Computed values

rhombohedral YSc3S6 (space group R-3, no. 148); r2SCAN+rVV10; largest eigenvalue of κ_lat (r2SCAN, phonon BTE, T = 300 K): 3.47 W/(m·K)
alpha-lithium oxide; r2SCAN; largest eigenvalue of κ_lat (r2SCAN, phonon BTE, T = 300 K): 22.40 W/(m·K)
langasite-type La3Ga5HfO14; r2SCAN; largest eigenvalue of κ_lat (r2SCAN, phonon BTE, T = 300 K): 1.72 W/(m·K)
Sr3As4 (space group Fdd2); r2SCAN+rVV10; largest eigenvalue of κ_lat (r2SCAN, phonon BTE, T = 300 K): 1.96 W/(m·K)